DFT results

Tc$_{2}$Ti$_{2}$Sr$_{3}$BaO$_{12}$ [P4/mmm, No. 123] was studied in DFT (r2SCAN), where its volume equals 12 Å^3/atom.